Crystal	Space group	System	Theory	Remark	Result
hexagonal ruthenium (Ru)	P6<sub>3</sub>/mmc, hexagonal	Ag_Ru at the (10-12) CTB	PBEsol on r²SCAN geometries	not checked against measurements; the reference site may not be converged	segregation energy (on the tighter site in the fault plane, negative if bound) 0.096 eV; segregation energy (on the lowest site near the fault, negative if bound) -0.493 eV
cubic copper (Cu)	Fm-3m, cubic	Cu-site Zr at the energy barrier top for 1/2[1-10] shear on (110)	RPBE on r²SCAN geometries	not checked against measurements; the reference site may not be converged	segregation energy (on the site nearest the fault plane, negative if bound) -0.265 eV
hexagonal silicon carbide (SiC)	P6<sub>3</sub>mc, hexagonal	Ga_Si substitutional defect at a (0001) double Shockley SF (DSSF) with (6,2) stacking, 4H polytype, Zhdanov numbers counted towards the Si face, charge -1	PBEsol on rescaled r²SCAN geometries (VASP)	not checked against measurements; uncertain by about 0.01 eV from the potential step across the fault	segregation energy (on the site nearest the fault plane, negative if bound, from the bulk's hexagonal site, from the side of the polar fault on which the guest's energy is lower) 0.214 eV; segregation energy (on the lowest site near the fault, negative if bound, from the bulk's hexagonal site, from the side of the polar fault on which the guest's energy is lower) 0.082 eV